Simulation summary

monoclinic ruthenium zinc germanide Ru3Zn2Ge (P2/m) / HSE06 / theoretical E_gap 0.00 eV
orthorhombic TiMoSi4C6 (Pmm2) / HISS / mean density of states in a window of roughly ±0.4 eV centred on EF 0.136 states/eV per atom
rhombohedral Ga2PSb (R3m) / WC (remark: doubtful: it includes the strain energy of another functional's geometry) / ΔEf -0.18 eV per atom
trigonal MgAs2O6 (P-31m), -1.6% [11-20] uniaxial strain / r2SCAN (remark: without LO-TO splitting) / maximum zone-center phonon frequency (no LO-TO splitting) 762 cm⁻¹
hexagonal CsBrF2 (P63/mmc) / BLYP (remark: doubtful: it relaxed to a cell whose proportions differ from the given one's by over 8%) / cell volume per atom 33.7 Å³/atom
zincblende MgSe (F-43m) / PBEsol / average lattice thermal conductivity at 300 K 18.39 W/m·K / direction-averaged lattice contribution to the thermal conductivity at 300 K with every element isotopically pure 19.67 W/m·K
rhombohedral beryllium cadmium zinc selenide BeCd2ZnSe4 (R3m) / LMBJ / harmonic mean of the directional hole effective masses 0.499 m0
hexagonal ScTeH (P-6m2) / MS2 / harmonic mean of the directional hole effective masses 0.139 m0
tetragonal Ru-Co-Al compound RuCo2Al3 (P4/mmm) / PBEsol / phonon-limited basal-plane resistivity at 300 K 6.999 μΩ-cm / c-axis ρe-ph at 300 K 6.731 μΩ-cm / electron-phonon coupling constant λ 0.147 / average distance an electron travels between collisions at 300 K 30.51 nm
orthorhombic Sr-Ga compound Sr3Ga4 (Immm) / r2SCAN / lowest q = 0 optical phonon frequency ν_opt (minus sign if imaginary) 60.23 cm⁻¹
rhombohedral In3Al2P2Sb3 (R3m), -1.5% [1-100] uniaxial strain / PET-OMat-S (machine-learned potential) / cell volume per atom 29.5 Å³/atom
rhombohedral zinc indium oxide Zn3In2O6 (R3m), (0001) biaxial strain, ε = -1.5% / r2SCAN (remark: without LO-TO splitting) / maximum zone-center phonon frequency (no LO-TO splitting) 763 cm⁻¹
Al5As3Sb2 (Imm2), +3% biaxial strain in the (001) plane, other dimensions held / r2SCAN / strain energy 20.18 meV atom⁻¹ / average in-plane normal stress (+ tensile, − compressive) 3.995 GPa
rhombohedral Ba-Cu-Al compound Ba2CuAl2 (R-3m) / r2SCAN+SOC / cell volume per atom 32.9 Å³/atom
Ni2In-type Co2Ge / r2SCAN / calculated density 9.448 g/cm^3 / average nearest-neighbor distance ⟨dNN⟩ 2.346 angstrom / lattice constant a 3.956 angstrom / c-axis length 4.941 angstrom / mean first-shell distance at the Co site 2.539 angstrom [experiment: density = 8.91 g/cm³ (hexagonal), a = 3.93, c = 5 Å (NiAs type, composition may deviate from nominal)]
tetragonal scandium aluminum nitride ScAlN2 (I41/amd) / RS-DDH / theoretical E_gap 1.94 eV
trigonal mercury zinc sulfide HgZn5S6 (P3m1) / PBEsol (remark: without LO-TO splitting) / maximum zone-center phonon frequency (no LO-TO splitting) 339 cm⁻¹
orthorhombic Pb3SeTe2 (Immm) / DD-PBE0+SOC / theoretical E_gap 0.00 eV
monoclinic Pt-Cu-Zn compound PtCuZn4 (C2/m) / PBEsol (remark: without LO-TO splitting) / maximum zone-center phonon frequency (no LO-TO splitting) 221 cm⁻¹
monoclinic Hg6S2Te3Se (Cm) / PBEsol / lowest q = 0 optical phonon frequency ν_opt (minus sign if imaginary) 11.06 cm⁻¹
In3GaSe3S (Cm), +1.5% uniaxial strain along [001], other dimensions held / rVV10 (remark: doubtful: the gap is so narrow that the bands may be crossed or inverted) / theoretical E_gap 0.10 eV
trigonal Hf3TiSe5Te3 (P3m1), P = 8 GPa / rVV10 / lowest q = 0 optical phonon frequency ν_opt (minus sign if imaginary) 26.58 cm⁻¹
orthorhombic Ti-Nb-Mo compound TiNb2Mo3 (Cmm2) / LDA / mean density of states in a window of roughly ±0.2 eV centred on EF 1.023 states/eV per atom
trigonal W2TiSiC4 (P3m1) / PET-MAD-S 1.6 (machine-learned potential) (remark: without LO-TO splitting) / maximum zone-center phonon frequency (no LO-TO splitting) 767 cm⁻¹
hexagonal manganese telluride MnTe (P63mc), cell parameters taken from CdTe / PBEsol / maximum local spin moment 4.379 μB [experiment: unstrained MnTe (NiAs type, P63/mmc): ordered moment = 5 μB (for Mn)]
AgInTe2 (P-4m2) / revTPSS / ΔE relative to I-42d 10.08 meV atom⁻¹
tetragonal Ca4BiS2I (I4/mmm) / PET-OMat-S (machine-learned potential) / bulk modulus B 39 GPa
monoclinic Co-Ni-Pd compound CoNi3Pd2 (P2/m) / r2SCAN / lowest q = 0 optical phonon frequency ν_opt (minus sign if imaginary) 76.08 cm⁻¹
ScAgGa (P-6m2) / MACE-MPA-0 (machine-learned potential) / bulk modulus B 79 GPa
monoclinic strontium magnesium oxide SrMg4O5 (C2/m) / LDA / electron effective mass 0.36 m0
monoclinic Sc6S2Se2Te5 (C2/m) / r2SCAN+D3(BJ) / lowest q = 0 optical phonon frequency ν_opt (minus sign if imaginary) 55.89 cm⁻¹
rhombohedral TiSSe (R-3m) / r2SCAN+D3(BJ) / calculated density 4.242 g/cm^3 / average nearest-neighbor distance ⟨dNN⟩ 2.455 angstrom / lattice constant a 3.462 angstrom / c-axis length 35.95 angstrom / average Ti-site bond length (6 nearest neighbors) 2.481 angstrom